DFT results

formula & space group & case & theory & remark & result \\
\hline
gas-phase dissociation BCl2(OEt) → BCl(OEt) + Cl & - & - & B2GP-PLYP-D3(BJ)//ωB97X-D3(BJ) & not checked against measurements & BDE at 0 K 5.07 eV \\
Co (0001), bare & - & reaction [C6H17N2Si]* + Ru(EtCp)2 → EtCp* + [C6H17N2Si]Ru(EtCp)* (Ru(EtCp)2 = bis(ethylcyclopentadienyl)ruthenium) at a full inhibitor layer of bis(dimethylamino)dimethylsilane (bound by SiMe2(NMe2)2 → SiC6H17N2* + ½ H2; 0.7 per nm²), surface cell area 1.47 nm², p = 10 Pa & transition-state theory on r²SCAN+rVV10 & not checked against measurements; from a constrained structure, not a true saddle; the product can fall back, so it assumes a further step that takes 1 s; with estimated vibrations & log10 of net reaction events per site per second at 150 °C, disregarding competing reactions -16.9; log10 of net reaction events per site per second at 250 °C, disregarding competing reactions -14.3; log10 of net reaction events per site per second at 350 °C, disregarding competing reactions -13.9 \\
amorphous Si$_{42}$C$_{10}$O$_{64}$ cell representing H-free SiOC with 9 at.% C & - & one H2O molecule, TS geometry at one supercell's bottleneck, ringed by 7 Si and 7 O atoms and centred 2.28 Å from the nearest atom of the empty host, with a closest H–O contact of 1.88 Å & r²SCAN+rVV10 & the glass is a bond-switching model; for the intact gas, which may also react with the glass & harmonic wavenumber ν̃ of the highest-frequency guest mode in a rigid glass matrix 3880 1/cm; harmonic vibrational frequency of the guest's 2nd highest mode with the glass atoms frozen 3780 1/cm; harmonic wavenumber ν̃ of the 3rd highest guest mode in a rigid glass matrix 1590 1/cm; 4th highest harmonic frequency of the guest (host atoms fixed) 500 1/cm; 5th highest harmonic frequency of the guest (host atoms fixed) 400 1/cm; 6th highest harmonic frequency of the guest (host atoms fixed) 370 1/cm \\
an O vacancy near the interface of amorphous Al2O3 on amorphous InGa3Zn2O8 & - & 0.4 Å into the amorphous Al2O3 from interface 2, total charge +2, reaction: H in the O vacancy + H on a nearby anion → the vacancy + H2 & HSE06 & one path at one site in one model; the H2 is bound to the site; an end point may not be fully relaxed; the end is hardly a minimum; the path dips below its start; the reactants have a lower arrangement; not checked against measurements & reaction energy, ΔE 0.58 eV \\
melt-quenched amorphous InGaZnO$_{4}$ (quench rate 3 K/ps) & - & Zn atom (with a share of the trapped electrons; neighbours O at 1.97, 2.04 and 2.12 Å; nearest metal Ga at 2.55 Å; 1.8 Å from the defect) at an O vacancy (charge 0; the missing O was bonded to 2 Ga and 2 Zn; nearest metals Ga at 1.5 Å, Zn at 1.8 Å, Zn at 1.9 Å, Ga at 2.4 Å and Zn at 3.5 Å) & r2SCAN & not checked against measurements; a learned potential made the glass; with the core hole its sign may differ & Zn 1s XPS binding energy shift (initial-state approximation) referenced to the mean of all Zn sites in the defect-free film 0.80 eV; change in the atom's initial-state Zn 1s binding energy on introducing the defect 0.53 eV \\
reaction Ir(acac)3* + H* → Ir(acac)2* + Hacac* on Si-terminated IrSi(011) (axes b < a < c) & - & Hacac: acetylacetone (enol), acac: acetylacetonate & rev-vdW-DF2 & this method puts whole depositions too far uphill & ΔE$_{rxn}$ (species adsorbed separately) -2.87 eV \\
ScCp adsorbed on Al/Sc-terminated Al3Sc(111) & - & - & optB88-vdW//rev-vdW-DF2 & the same calculation in rev-vdW-DF2 missed its lab check & ΔE$_{f}$ (vs. Sc(s), CH$_{4}$(g), H$_{2}$(g)) 3.52 eV \\
gaseous NbS2 & - & name: niobium disulfide & ωB97M-V without VV10//ωB97X-D3(BJ) & not checked against measurements & mean static electronic polarizability volume α′ 14.8 Å3 \\
ZnS (zinc sulfide) & F$\bar{4}$3m, cubic & slip by 1/6[11$\bar{2}$] on the (111) plane, twinning GSFE path, glide set, starting from a crystal with an intrinsic stacking fault on the adjacent plane & HSE06 on r²SCAN geometries & not checked against measurements & unstable stacking fault energy γ$_{usf}$ relative to the perfect crystal, relaxed only along the fault normal 772 mJ/m²; generalised planar fault energy at full slip, measured from the fault-free crystal, with relaxation restricted to the normal direction 4.2 mJ/m² \\
Pt (platinum) & Fm$\bar{3}$m, cubic & close-packed step with a triangular microfacet (type B) between (111) terraces, unreconstructed, monatomic step, from vicinal (775), terrace width 15.2 Å & r²SCAN+rVV10 on rescaled PBEsol geometries & this method missed its lab check; run without spin, though a magnetic state lies lower & ledge formation energy per edge repeat unit 247 meV; step energy per unit length 88.7 meV/Å \\
OSG (SiCOH) with one methyl group per Si atom (modeled as Si$_{22}$C$_{22}$O$_{33}$H$_{66}$) & - & one CO2 molecule, diffusion bottleneck in a single cell, its center 1.48 Å from the closest atom of the guest-free glass, closest contact d(O–H) = 2.48 Å & r²SCAN+rVV10 & the glass is a bond-switching model & jump length across the barrier 3.6 Å; maximum displacement of any glass atom between the initial and final states of the hop 1.4 Å; E$_{m}$ of that single hop from its higher-energy site (coarser settings) 0.22 eV; energy barrier for that single jump from its lower-energy side at coarser settings 0.23 eV \\
amorphous SiO$_{2}$ with a surface OH density of 4.1 nm⁻² & - & band of the Si-O stretch of OH bonded to Si (mixed with the motion of the slab's own bonds; the lower in wavenumber of 2 such; one mode per cell) at the reacting site before the step O-H* + O-SiMe2(NMe2)* → (O)2SiMe2* + HNMe2 (earlier: SiMe2(NMe2)2 binds at O-H and loses NMe2 as HNMe2), 1.5 nm² surface cell & PBEsol & such values missed their lab check in r2SCAN+rVV10; one small patch, and a learned potential made the glass & harmonic vibrational frequency 909 1/cm \\
Zr$_{2}$Ca$_{3}$O$_{7}$ & Cmc2$_{1}$, orthorhombic & - & HSE06 on r²SCAN+rVV10 geometries & - & calculated band-gap energy 5.70 eV \\
hydroxylated monoclinic ZrO2(-111), with 4.5 bridging OH per nm² & - & reaction O-[C5H13O2Si]* + MoO2Cl2 → O-MoOCl2(O[C5H13O2Si])* at a full inhibitor layer of trimethoxy(propyl)silane (bound by Si(nPr)(OMe)3 + H* → SiC5H13O2* + CH4O; 2.3 per nm²), 1.33 nm² cell & ωB97M-V//r²SCAN+rVV10 & not checked against measurements; other bonds change too & reaction energy with the products still adsorbed, referenced to the separated reactants -0.48 eV \\
transition state of the gas-phase reaction Ru(tmm)(CO)2 + Si(OH)3(Si(OH)3) → Ru(Si(OH)3)2(tmm)(CO)2 & - & singlet path; second reactant: a molecular model of an oxygen vacancy, which is an Si-Si bond; surface modeled: silica; tmm: trimethylenemethane & ωB97X-D3(BJ) & - & abs(ν$_{imag}$) 55 1/cm; Σq_Hirshfeld (atoms of reactant 1) 0.07 e \\
Ni$_{3}$Nb & Pmmn, orthorhombic & r2SCAN-optimized geometry with lattice parameters a < c < b & LAK + Boltzmann transport with a constant mean free path & the same calculation in r2SCAN missed its lab check; so anisotropic that a polycrystal's value can lie far from the mean & single-band carrier concentration at 295 K from the absolute value of the mean R$_{H}$ 3.33 ×10²² cm⁻³; Hall mobility at 295 K divided by the mean free path in nm 1.37 cm² V⁻¹ s⁻¹ \\
amorphous oxide of In and Zn in the atomic ratio 2:1 & - & O atom (bonded to 3 In and 1 Zn at 2.07 to 2.33 Å), melt-quench model no. 2, without defects & HSE06 on r²SCAN geometries & such values missed their lab check; a learned potential made the glass & ¹⁷O quadrupolar coupling constant C_Q -2.72 MHz \\
amorphous Ga-Zn oxide (Ga:Zn = 5:1) & - & Ga atom (neighbours O at 1.86, 1.87 and 1.87 Å; nearest metal Ga at 2.94 Å; 1.53 Å from the defect) with the most spin in its sphere at an O vacancy (charge +1; the missing O was bonded to 2 Ga and 1 Zn; nearest metals Ga at 1.5 Å, Zn at 2.3 Å, Ga at 2.4 Å, Ga at 3.0 Å and Zn at 3.5 Å) & LAK on r²SCAN geometries & a learned potential made the glass; this form is never the stable one in HSE06 & s-like net spin within the atom's PAW radius 0.148 electrons; p component of the local spin magnetization in the PAW sphere 0.134 electrons; on-site d spin population (PAW sphere) -0.001 electrons \\
B2 LaMg & Pm-3m & r2SCAN structure & r²SCAN + spin-orbit coupling & - & ρ₀λ product (constant mean free path approximation) 16.1 ×10⁻¹⁶ Ω m² \\
gas-phase dissociative electron attachment e⁻ + ZnCl2(NHMe2) → ZnCl2⁻ + HNMe2 & - & - & r²SCAN-D4//ωB97X-D3(BJ) & not checked against measurements & thermochemical threshold E$_{th}$(0 K) -0.11 eV \\
a shorted capacitor of polar (Pca21) Hf0.5Zr0.5O2 (001) between B-ended TiB2(0001) electrodes & - & 8 cation planes thick, ordered alloy, AlB2-type TiB2 strained to fit the film, abrupt single-domain model, polarization counted from cubic fluorite & r²SCAN+rVV10 & not checked against measurements & out-of-plane E-field in the film (negative if depolarizing) 3.6 MV/cm \\
gas-phase dissociative electron attachment e⁻ + Ga(allyl)Me → Ga(allyl)⁻ (rearranged) + CH3 & - & - & ωB97M-V//ωB97X-D3(BJ) & not checked against measurements & thermochemical threshold E$_{th}$(0 K) 1.21 eV \\
(Zn, Hf)-codoped w-AlN with Zn on 12.5% and Hf on 12.5% of cation sites & - & fully relaxed, single Al$_{36}$Zn$_{6}$Hf$_{6}$N$_{48}$ SQS & r²SCAN+rVV10 & - & ECN(Al) 3.9; mean bond length of aluminum atoms 1.896 Å; ECN(Hf) 4.0; mean bond length of hafnium atoms 2.041 Å; ECN(Zn) 3.9; mean bond length of zinc atoms 2.031 Å \\
EI fragmentation PbS + e⁻ → S⁺ + Pb + 2e⁻ in the gas phase & - & - & r²SCAN-D4//ωB97X-D3(BJ) & not checked against measurements; an atom's spin-orbit lowering may be too small & thermochemical threshold E$_{th}$(0 K) 14.24 eV \\